Simulation summary

Formula	Space group	Case	Method	Remark	Result
TiCoPtZn	F-43m	(111) surface, ending in Zn over Pt and, on the other side, ending in Co over Ti	r2SCAN	-	mean surface energy 2.32 J/m²; mean tensile surface stress averaged over directions 0.1 N/m
wurtzite-stannite Cu₂CdGeS₄	Pmn2₁	Cu vacancy, defect formation energy minimized over growth conditions	r²SCAN with HSE06 band edges	-	formation energy with Fermi level at valence band top (charge 0) 0.89 eV; formation energy with Fermi level at valence band top (charge -1) 0.98 eV
polar orthorhombic HfO₂	Pca2₁	pair made of Mg on the Hf site and Zr on the Hf site	HSE06	the host may rearrange around Mg_Hf–Zr_Hf(+1); the host may rearrange around Mg_Hf(+1)	binding energy (positive if they attract) (Fermi level at the host's own trapped hole's level) 0.48 eV
monoclinic TaS₄(11-1) surface	C2/c	terminated by 3 S over S, from the bulk band edges	HSE06	-	ionization potential 4.75 eV